Calculated properties

With DFT (r2SCAN), we obtain for MoNi₂Si₃ in R3m, rhombohedral a density of states within about 0.4 eV of the Fermi energy of 0.447 states/eV per atom.

With DFT (r2SCAN), we obtain for Ba2AgAuAs2 in P-6m2 a unit cell dimension a of 4.598 Å and a unit cell dimension c of 9.071 Å.